S_Mo in freestanding 1L MoS2 (2H phase, biaxial strain ε = −2%); rev-vdW-DF2 (remark: such values missed their lab check); transition level above valence band (-1/-2) 2.33 eV; transition level below conduction band (-1/-2) -0.52 eV; transition level relative to the vacuum level (-1/-2) -3.74 eV
a-InGaZnO4 obtained at a quenching rate of 3 K ps⁻¹, In atom (bonded to 5 O; to 6 O without the defect; 2.96 Å from the defect) at interstitial H (charge +1; as a hydroxyl; nearest metals Ga at 2.5 Å, Ga at 2.5 Å, In at 2.7 Å, In at 2.7 Å and In at 3.0 Å); r2SCAN meta-GGA (remark: such values missed their lab check, which had only other elements; a learned potential made the glass); quadrupole coupling C_Q of ¹¹⁵In -306 MHz; field-gradient asymmetry η 0.17
SiClF3 on the Si-terminated (10-12) surface of TaSi2; optB88-vdW//rev-vdW-DF2 (remark: the same calculation in rev-vdW-DF2 missed its lab check); adsorption energy (negative if bound) -0.37 eV; formation energy (against HF(g), SiH4(g), HCl(g) and H2(g)) -5.19 eV
one Kr atom on free-standing graphene with a ten-atom hole (two fused rings) whose 8 rim atoms each carry one H, at the transition state for passing through; r2SCAN+rVV10; harmonic wavenumber of the guest with the sheet held still (highest mode) 123 cm-1